DFT results

tetragonal Ta2O4Se (space group I41/amd), no spin by r2SCAN+rVV10 => calculated band-gap energy 1.70 eV
Fe6ZnAlC2 (space group R-3m) by DFT (r2SCAN) => density ρ 6.67 g/cm3, decomposition energy (negative if stable) 116 meV atom⁻¹, energy of cohesion 4.80 eV atom⁻¹, Fermi-level density of states 0.56 per eV per atom